Compound, Space group, Functional, Result
rhombohedral Rb2NiC2O6, R-3m, hybrid DFT (HSE06), magnitude of the largest Ni magnetic moment within atomic spheres 1.77 μ_B
rhombohedral MnNi3Mg3O8, R-3m, r2SCAN+U, "electron density-of-states effective mass 4.7 m0; effective density of states in the conduction band at 300 K 2.6e+20 per cm³; energy difference from the first conduction band to the next with the same spin 0.22 eV; hole eff. mass 3.0 m0; m*_DOS,h 6.4 m0; NV (300 K) 4e+20 per cm³"
tetragonal Ga2Au5Sr2, P4/mmm, DFT (r2SCAN), EFG Vzz (Ga) 2.44 ×10²¹ V/m²; gallium electric field gradient (EFG) asymmetry parameter 0.00; absolute value of the nuclear quadrupole coupling constant of gallium 10.1 MHz; highest NQR transition frequency for Ga 5.05 MHz
orthorhombic AlAuHo, Pnma, DFT (r2SCAN), modulus of elasticity in shear 50.8 GPa; E-modulus 131 GPa; ν 0.29; density 10.6 g/cm3; K 106 GPa; elastic anisotropy (universal index) 0.24
monoclinic Ni2CaO4, P2/c, r2SCAN+U shifted to the HSE06 gap, n∞ 2.31; high-frequency dielectric constant 5.31; RI at 589 nm 2.51; long-wavelength birefringence 0.264; birefringence value (Δn) at λ = 589 nm 0.350; photon energy at which the direct absorption coefficient reaches 1 μm⁻¹ 2.46 eV
YGaSi, I41md, DFT (r2SCAN), absorptive part of the interband relative permittivity at 3 eV 13; absorptive part of the interband relative permittivity at 5 eV 9.7
trigonal HgAcIO6, P312, DFT (r2SCAN), hole effective mass mh* in the (001) plane 5.1 m0; effective hole mass along the crystallographic c axis 8.0 m0
orthorhombic CsP, P2_12_12_1, r2SCAN+rVV10, number of electrons in occupied 5p states per Cs atom 5.9; occupied Cs 5p band center relative to the valence band maximum -9.96 eV; number of electrons in occupied 3p states per P atom 4.0; occupied P 3p band center relative to the valence band maximum -2.70 eV
RhIrTe4, P2/m, r2SCAN+rVV10, number of electrons in occupied 5p states per Te atom 4.0; mean energy of the filled tellurium 5p states measured from the Fermi level -3.35 eV
PbIn2CrF8, P-1, r2SCAN+U, EFG Vzz (Cr) -0.81 ×10²¹ V/m²; chromium electric field gradient (EFG) asymmetry parameter 0.82; absolute value of the nuclear quadrupole coupling constant of chromium 2.92 MHz; highest NQR transition frequency for Cr 1.62 MHz
monoclinic C6H20N2S6, P2/c, r2SCAN+rVV10, E_hull 81 meV per atom; cohesive energy 3.72 eV per atom; density 1.40 g/cm3
orthorhombic Pt2K3S4, Cmcm, r2SCAN+rVV10, S magnetic moment 0.09 μ_B
tetragonal Sn2Sc2Ba2O, I4/mmm, DFT (r2SCAN), CIELAB lightness L* 69; color coordinate a* -2; colour coordinate b* 2; CIELAB chroma C* 3
orthorhombic SnRb2Te2, Cmc2_1, r2SCAN+rVV10, number of electrons in occupied 4p states per Rb atom 6.0; occupied Rb 4p band center relative to the valence band maximum -11.23 eV; number of electrons in occupied 5s states per Sn atom 1.7; occupied Sn 5s band center relative to the valence band maximum -6.11 eV; number of electrons in occupied 5p states per Sn atom 2.2; number of electrons in occupied 5s states per Te atom 1.8
tetragonal In5Pd4Rh, P4/mmm, DFT (r2SCAN), "spectral width of the hyperbolic regime 0.00 eV; mean ε2 over 800–2500 nm (interband only, no Drude term) 17"
NaAg3S2, Fd-3m, DFT (r2SCAN), r2SCAN band gap without spin-orbit coupling 1.44 eV
rhombohedral Cr4Na3F12, R-3, r2SCAN+U, me* 3.70 m0
orthorhombic AlAg2Mg6, Immm, DFT (r2SCAN), bare intraband plasma frequency ħω_p 4.91 eV; smallest principal Drude plasma energy ħω_p 4.66 eV; first (lowest) plasmon energy 10.46 eV; plasmonic quality factor −ε1/ε2 at 633 nm 1.7; solar absorptivity of the opaque material 17 %; T_vis of a 10 nm film 21 %
monoclinic Ag6S2F, C2/m, DFT (r2SCAN), mean atoms-in-molecules (AIM) charge on Ag 0.38 e; mean atoms-in-molecules (AIM) charge on S -0.75 e; mean atoms-in-molecules (AIM) charge on F -0.77 e
tetragonal ZnTi4Hf, P4/mmm, DFT (r2SCAN), bare intraband plasma frequency ħω_p 3.83 eV; smallest principal Drude plasma energy ħω_p 3.24 eV; first (lowest) plasmon energy 16.75 eV; plasmonic quality factor −ε1/ε2 at 633 nm 0.24; solar absorptivity of the opaque material 41 %; T_vis of a 10 nm film 27 %
monoclinic C14H12N2O6, P2_1/c, r2SCAN+rVV10, distance between the nearest carbon and hydrogen atoms 1.08 Å; distance between the nearest oxygen and nitrogen atoms 1.23 Å; distance between the nearest carbon and oxygen atoms 1.35 Å; closest C–C contact distance 1.38 Å
tetragonal AlAg5F8, I-4, DFT (r2SCAN), density 5.33 g/cm3
hexagonal InMgHo, P-62m, DFT (r2SCAN), formation energy from the elements -0.5 eV per atom
Nd5Co2O12, P1, r2SCAN+U, me* 43.00 m0